Simulation summary

Q: What does r2SCAN on r2SCAN+rVV10 geometries give for a surface Si atom (bonded to 3 O, and to Ge of the adsorbate; 1.7 Å below the adsorbate-free surface's top heavy atom) beside reacted GeH2 (turned into GeH3O (with OH from the slab, on Si)) on (101) face of alpha-cristobalite SiO$_2$ carrying 4.9 hydroxyls per square nanometre as single silanols (adsorbed at an areal density of 0.61/nm²) (remark: other products may be lower)?
A: The ground-state q$_{Bader}$(Si) is 2.57 e and the QTAIM charge of Si in the presence of the core hole, including the hole's charge is 2.45 e.

Q: What does DFT-PBEsol give for a 4-atom Ru cluster on θ-TaN(0001), with a full layer of NH in the places of the next N (lowest flat-lying form) (remark: a lower flat form between the capping groups may have been missed; an idealized termination)?
A: The shortest Ru-Ru distance in the cluster is 2.19 Å, the shortest interatomic distance to H in the surface is 2.24 Å, the sum of the Bader charges of the cluster atoms is -0.07 e, the Hirshfeld net spin population N↑ − N↓ of the cluster is 0.1 μ_B and the adhesion energy of the cluster to the support, without cluster relaxation energy (positive = attractive) is 0.76 eV.

Q: What does r2SCAN+rVV10 give for the band of the O-H stretch of hydrogen-bonded OH bonded to Si (mixed with the N-H stretch of hydrogen-bonded NH bonded to two Si; the lower in wavenumber of 2 such; one mode per cell) on amorphous Si2N2O with 1.7 NH2, 3.4 OH and 3.4 NH per nm² (1.2 nm² cell) (remark: one small patch, and a learned potential made the glass)?
A: The mean length of the bonds involved in the stretch is 0.973 Å, the interatomic force constant along the bond axis, from the Cartesian Hessian is 43.7 eV/Å², the share of the assigned vibration in the band is 66 % and the d$_{HB}$(H···N) is 2.07 Å.

Q: What does ωB97M-V//r2SCAN+rVV10 give for the etch reaction ZrF4(s) + 4 CH4(g) → Zr(CH3)4(g) + 4 HF(g) of bulk ZrF4 (space group C2/c) (remark: only r2SCAN+rVV10 has a lab check's verdict)?
A: The total reaction energy per atom removed is 12.45 eV.